Calculated properties

CdPt3O6 (No. 65) by DFT-r2SCAN => net magnetic moment μ 0.0 μB/atom
ordered Cs0.4K1.6UO4 (No. 139) by r2SCAN+rVV10 => net magnetic moment μ 0.0 μB/atom
alpha-lithium gallate (No. 166) by DFT-r2SCAN => net magnetic moment μ 0.0 μB/atom
BaPt (No. 194) by r2SCAN+rVV10 => net magnetic moment μ 0.0 μB/atom
KSbCl6 (R-3m) by r2SCAN+rVV10 => net magnetic moment μ 0.0 μB/atom
zinc hydroxyfluoride (No. 9) by DFT-r2SCAN => net magnetic moment μ 0.0 μB/atom
NaW2O6 (No. 139) by DFT-PBEsol => net magnetic moment μ 0.0 μB/atom
W4P4Se5S6 (No. 143) by r2SCAN+rVV10 => net magnetic moment μ 0.0 μB/atom
antimony(III) oxyfluoride (No. 146) by r2SCAN+D4 => net magnetic moment μ 0.0 μB/atom
LiCoSi2 (No. 63) by DFT-PBE => net magnetic moment μ 0.0 μB/atom
Na2Pt2B (Pbam) by DFT-r2SCAN => net magnetic moment μ 0.0 μB/atom
MgBeI4 (I-4) by DFT (LDA) => net magnetic moment μ 0.0 μB/atom
cesium acetylide (No. 71) by r2SCAN+rVV10 => net magnetic moment μ 0.0 μB/atom
HfO(ClO2)2 (C222) by DFT-r2SCAN => net magnetic moment μ 0.0 μB/atom
SrRhTl6 (No. 123) by DFT-r2SCAN => net magnetic moment μ 0.0 μB/atom
AlGeS3 (P-31m) by r2SCAN+D4 => net magnetic moment μ 0.0 μB/atom